DFT results

SnZnCuAgTe4 in I-4; r2SCAN+rVV10; Young's modulus E 52 GPa
TaIr2Zn in I4/mmm; DFT-r2SCAN; Young's modulus E 298 GPa